* HfO2 (P42/nmc), Ta substituting for Hf, under +0.5% of biaxial strain in the (001) plane, 1 in 8: DFT (PBE) (remark: doubtful: it includes the strain energy of another functional's geometry) energy of substitution 3.68 eV
* ordered W₀.₅Mo₀.₅Al₅ (P312, trigonal), cadmium-on-aluminum substitution (site 2 of 5), 1/30 substitution: DFT (PBE) energy of substitution 1.48 eV
* Ga4TeSe2S (P3m1), N substituting for S, 1 in 4: PBE+D3(BJ) energy of substitution 2.39 eV
* gamma-Ge3N4 (Fd-3m), S substituting for N, 1 in 16: r2SCAN+D3(BJ)-ATM (remark: doubtful: it includes the strain energy of another functional's geometry) energy of substitution 2.88 eV
* hexagonal Li₃Sb, cadmium-on-lithium substitution (9-fold site), 1/18 substitution: PBEsol+D3(BJ) energy of substitution 1.24 eV
* Sn4S3Se5 (P1), In substituting for Sn (site 3 of 4), 1 in 8: r2SCAN meta-GGA (remark: doubtful: it includes the strain energy of another functional's geometry) energy of substitution 0.42 eV
* ordered Si₂.₅Ge₁.₅C (Cm, monoclinic), boron-on-carbon substitution (site 1 of 2), 1/6 substitution: DFT-LDA energy of substitution -1.47 eV
* SrInAl2As (P3m1), Pb substituting for As, 1 in 6: optB86b-vdW (remark: doubtful: it includes the strain energy of another functional's geometry) energy of substitution 1.04 eV
* rock salt SnTe, copper-on-tin substitution, 1/16 substitution: r2SCAN meta-GGA (remark: doubtful: the cells may differ in a second way, such as a distortion that only some of them made, so their differences needn't come from the stated change) energy of substitution 0.33 eV
* CSi₃ (Pm, monoclinic), indium-on-silicon substitution (site 9 of 9), 1/18 substitution: DFT (PBEsol) energy of substitution 0.58 eV
* Zn₃Cd₂MgO₆ (P3m1, trigonal), boron-on-zinc substitution (site 2 of 3), 1/9 substitution: MACE-MPA-0 (machine-learned potential) energy of substitution -0.80 eV
* ZrSiC₂ (R3m, rhombohedral), arsenic-on-carbon substitution (next to 1 Si), 1 in every 14, with +3.6% equibiaxial strain parallel to (0001) in the ordered crystal's frame: DFT (PBE) (remark: doubtful: it includes the strain energy of another functional's geometry) energy of substitution 1.70 eV
* Al₁₂ScMg₁₆ (I4̄3m, cubic), indium-on-magnesium substitution (16-fold site), 1/16 substitution: r2SCAN meta-GGA energy of substitution 0.19 eV
* Al₂GaInSbAs₃ (Pm, monoclinic), tellurium-on-antimony substitution, 1/4 substitution: PET-OMAD-S (machine-learned potential) energy of substitution -0.51 eV
* ordered W₀.₅Mo₀.₅Te₂, bismuth-on-molybdenum substitution in a sheet, 1/6 substitution: r2SCAN+rVV10 (remark: doubtful: it includes the strain energy of another functional's geometry) energy of substitution 2.95 eV
* BaNa2S2 (P-3m1), As substituting for S, 1 in 12: PET-OMat-S (machine-learned potential) energy of substitution 2.91 eV
* 2H-ZnS, cadmium-on-zinc substitution, 1/18 substitution: DFT (PBEsol) energy of substitution 0.50 eV
* ZnHgCdSe₃ (Imm2, orthorhombic), bismuth-on-mercury substitution, 1/5 substitution: SevenNet-0 (machine-learned potential) energy of substitution 0.08 eV
* WTaS₄ (P6̄m2, hexagonal), antimony-on-sulfur substitution (next to 3 W), 1/16 substitution: DFT-LDA (remark: doubtful: it includes the strain energy of another functional's geometry) energy of substitution 2.61 eV
* AlGaB₂N₄ (Cm, monoclinic), indium-on-gallium substitution, 1/4 substitution: PET-OMat-S (machine-learned potential) energy of substitution 2.96 eV
* delafossite InCuO₂, fluorine-on-oxygen substitution, 1/14 substitution: PBE+D3(BJ) (remark: doubtful: it includes the strain energy of another functional's geometry) energy of substitution 0.19 eV
* C15 W₂Hf, zirconium-on-hafnium substitution, 1/8 substitution: DFT (PBEsol) energy of substitution 0.06 eV
* Be₄Ca₂As₃P (P1, triclinic), selenium-on-arsenic substitution (site 2 of 3), 1/15 substitution: DFT (PBE) (remark: doubtful) energy of substitution -0.06 eV
* WSeTe (P6₃mc, hexagonal), arsenic-on-selenium substitution, 1/8 substitution: r2SCAN+rVV10 (remark: doubtful: it includes the strain energy of another functional's geometry) energy of substitution 1.39 eV
* bcc W, niobium at a substitutional site, 1/32 substitution: PET-OMat-S (machine-learned potential) energy of substitution -0.29 eV
* Sc2InAlN4 (Pmm2), Sn substituting for Al, 1 in 4: r2SCAN meta-GGA energy of substitution 3.88 eV
* Al₂InSb₃ (P1, triclinic), germanium-on-aluminum substitution (site 4 of 4), 1/8 substitution: r2SCAN meta-GGA energy of substitution 1.30 eV
* SnGe (P3m1), P substituting for Ge (site 2 of 3), 1 in 12: PET-OMat-S (machine-learned potential) energy of substitution 0.36 eV
* TaNbO5 (Pmm2), Mo substituting for Nb (site 1 of 2), 1 in 4: DFT (PBEsol) (remark: doubtful: it includes the strain energy of another functional's geometry) energy of substitution 3.10 eV
* ordered Sn₀.₅Ge₀.₅O₂ (P2/c, monoclinic), nitrogen-on-oxygen substitution (next to 1 Ge and 2 Sn), 1/16 substitution: r2SCAN meta-GGA energy of substitution 4.42 eV
* Al₃GaIn₂N₆ (P3m1, trigonal), mercury-on-aluminum substitution (site 2 of 3), 1/9 substitution: DFT (PBE) energy of substitution 6.01 eV
* AgSe (F-43m), Cd substituting for Ag, 1 in 16: r2SCAN+D3(BJ) energy of substitution -1.50 eV